r2SCAN run on Rh (elemental rhodium) (Fm3̄m), Ga on Rh's site at the intrinsic stacking fault on (111) (remark: this method missed its lab check) finished: change in fault energy per 1% of sites, estimated for a dilute random solid solution = -9.6 mJ/m²
r2SCAN run on Zr (zirconium) (P6₃/mmc), Zn on Zr's site at the I2 stacking fault on (0001) (remark: this method missed its lab check) finished: change in fault energy per 1% of sites, estimated for a dilute random solid solution = -10.0 mJ/m²
r2SCAN run on Ru (elemental ruthenium) (P6₃/mmc), Si on Ru's site at the I1 stacking fault on (0001) (remark: this method missed its lab check) finished: change in fault energy per 1% of sites, estimated for a dilute random solid solution = -12.4 mJ/m²
r2SCAN (VASP) run on Al (aluminium) (Fm3̄m), Ir on Al's site at the intrinsic stacking fault on (111) (remark: this method missed its lab check; a relaxation didn't converge; the reference site may not be converged) finished: change in fault energy per 1% of sites, estimated for a dilute random solid solution = 7.1 mJ/m²
r2SCAN (VASP) run on Si (Fd-3m), Ge on Si's site at the intrinsic stacking fault on (111), charge 0 (remark: not checked against measurements; no larger than its uncertainty) finished: change in fault energy per 1% of sites, estimated for a dilute random solid solution = 0.0 mJ/m²
r2SCAN run on Cu (Fm-3m), S on Cu's site at the extrinsic stacking fault on (111) (remark: this method missed its lab check) finished: change in fault energy per 1% of sites, estimated for a dilute random solid solution = -14.5 mJ/m²
r2SCAN (VASP) run on Au (gold) (Fm3̄m), Cd on Au's site at the intrinsic stacking fault on (111) (remark: this method missed its lab check) finished: change in fault energy per 1% of sites, estimated for a dilute random solid solution = -2.2 mJ/m²
r2SCAN run on Pt (platinum) (Fm3̄m), Y on Pt's site at the intrinsic stacking fault on (111) (remark: this method missed its lab check) finished: change in fault energy per 1% of sites, estimated for a dilute random solid solution = -18.7 mJ/m²